formula	theory	remark	reaction energy for separately adsorbed reactants and products [eV]
the reaction cyclo[C(CH2CH3)(O)CHCHCHCH]* + O* → cyclo[C(CH2CH3)(O)CCHCHCH]* + OH* on Ru(10-15)	RPBE//rev-vdW-DF2	not checked against measurements	0.47